{"compound": "oxygen vacancy near the interface between Al2O3 and As-terminated In0.5Ga0.5As(001)", "system": "located 5.2 Å into the amorphous Al2O3 film from interface 1, the upper As-terminated (001) In0.5Ga0.5As surface", "method": "HISS", "remark": "one site in one model; one charge is only metastable; the glass itself may hold the carrier; the same calculation in HSE06 missed its lab check", "+1/0 trap level above the In0.5Ga0.5As valence band edge [eV]": 1.03}